MACE-MPA-0 (machine-learned potential) predicts that LiNbS3 (R-3) has a B0 of 31 GPa. rev-vdW-DF2 predicts that NbAu2 (P6/mmm) (-4.5% biaxial strain in the (11-20) plane, other dimensions held) has a DOS within ~0.2 eV of EF of 0.302 states/eV per atom, a strain energy of 119.0 meV/atom and a mean in-plane stress σ∥ (positive = tensile) of -27.92 GPa. r²SCAN predicts that La3CoInS7 (P6_3) (spins ferromagnetic) has a magnetization M of 0.19 μB per atom. EAM (force field) predicts that Ni3Cu7 (Cm) has a B0 of 135 GPa. GGA-PBEsol predicts that MgSiSe3 (C2/c) has a conduction-band effective mass of 0.21 mₑ. HSE gives RbTlAg2Te2 (P-3m1) (P-3m1 order with 25% unlike pairs) a unit-cell parameter a of 4.810 Å, a c-axis length of 9.884 Å, a mass per unit volume of 6.378 g/cc and a mean distance to the closest neighbouring atom of 3.077 Å. HISS predicts that Sn2GePb5 (Imm2) has a calculated E_gap of 0.00 eV. SevenNet-0 (machine-learned potential) predicts that CsSrH3 (Pm-3m) has an E_form of -0.42 eV per atom. r²SCAN gives Ni2SnSb (P-6m2) a volume of 17.0 Å³/atom. CHGNet 0.3.0 (machine-learned potential) predicts that Y2TaN3O (Immm) has a volume of 13.6 Å³/atom. HSE06+D3(BJ) gives C5H4N2O3S2 (P-1) a calculated E_gap of 3.10 eV. LAK predicts that W2TiTe6 (P-6m2) (remark: doubtful: it includes the strain energy of another functional's geometry) has an E_form of -0.15 eV per atom. As measured, TeO2 (P41212) has a refractive index of 2.26 (at 633 nm). GGA-PBEsol predicts that paratellurite (TeO2) has an onset energy of strong light absorption (abs. coeff. 10/μm) of 3.050 eV, a reflectance R at λ = 589 nm of 22.34 %, a refractive index at a wavelength of 589 nm of 2.793, an extinction coefficient k at 589 nm of 0.000, a refractive index at a wavelength of 193 nm of 2.055 and an extinction coefficient k at 193 nm of 1.546. PBEsol+SOC gives VPt2S6 (R-3) (spins alternating (10-11) planes) (remark: doubtful: it includes the strain energy of another functional's geometry) an energy relative to the ferromagnetically initialized configuration of 60.45 meV per V atom. r²SCAN gives Mo5Ru3Ni2 (Cm) (at 7.5 GPa) a longest center-to-vertex distance in the Ni coordination polyhedron of 2.917 Å and a relative volume variation of -2.577 %. rVV10 predicts that SiS2 (P2_1/c) (on the lattice of GeS2) has a lowest optical phonon frequency at Γ (imaginary shown as negative) of 19.14 cm⁻¹. r²SCAN predicts that a sheet of InSiTe3 (+1.5% biaxial strain in its plane) has a conduction-band effective mass of 0.35 mₑ. GGA-PBEsol gives Cu3Se2 (Cmcm) a DOS within ~0.2 eV of EF of 0.555 states/eV per atom. Experiment gives unstrained Cu2ZnSiS4 (wurtz-stannite, Pmn21) a smallest direct gap of 3.32 eV (300 K). TASK predicts that wurtz-stannite Cu2ZnSiS4 (+4.5% uniaxial strain along [010]) has a calculated Eg^dir of 2.636 eV. PBE0 gives In3Ga3P2As4 (P3m1) a calculated Eg^dir of 1.495 eV. HSE gives HfW2N (P4/nmm) a volume of 13.8 Å³/atom. optB86b-vdW gives VRh7 (P-6m2) (remark: doubtful: it includes the strain energy of another functional's geometry) an E_form of -0.19 eV per atom. PET-OMat-S (machine-learned potential) gives MnFe3 (R-3m) (+2.4% uniaxial strain along [0001], other dimensions held) a strain energy of 5.789 meV/atom and a stress along the uniaxial loading direction (positive for tension) of 6.467 GPa. rVV10 predicts that HfVS2Se2 (P-3m1) has a B0 of 39 GPa. HSE gives NaGaTe2 (P-4m2) (-0.5% biaxial strain in the (001) plane) a calculated Eg^dir of 1.227 eV, a median photon energy hν for optical transitions of 5.374 eV, a strain energy of 0.334 meV/atom and a mean in-plane stress σ∥ (positive = tensile) of -0.258 GPa. r2SCAN+D3(BJ) predicts that 1T-NbS2 has a volume of 19.3 Å³/atom. MACE-MPA-0 (machine-learned potential) gives CdZn7Te8 (R3m) an elastic constant C44 of 16.03 GPa, a VRH Poisson's ratio of 0.313, an aggregate compressional wave velocity VP of 3.582 km s⁻¹, a S-wave velocity of the polycrystalline material of 1.868 km s⁻¹ and a θD from the mean sound velocity of 198.7 K. r²SCAN predicts that MoMn2Al5 (I4/mmm) (-4.5% uniaxial strain along [100], other dimensions held) has a mean distance to the closest neighbouring atom of 2.577 Å, a minimum first-shell distance around Al of 2.552 Å and a longest center-to-vertex distance in the Al coordination polyhedron of 2.830 Å. r²SCAN gives CoAg3Cu4 (Pmm2) a magnetization M of 0.23 μB per atom. MVS predicts that Cd2Zn3S2Te3 (R3m) (+2% biaxial strain in the (0001) plane) has a calculated E_gap of 1.29 eV. HSE06+D3(BJ) gives C18H14O2Se2 (P-1) (at 2 GPa) a calculated E_gap of 0.96 eV. r2SCAN+D3(BJ)-ATM predicts that Rb2TeSeS4 (P1) (-2.4% uniaxial strain along [001]) has a strain energy of 0.973 meV/atom and a stress along the uniaxial loading direction (positive for tension) of -0.423 GPa.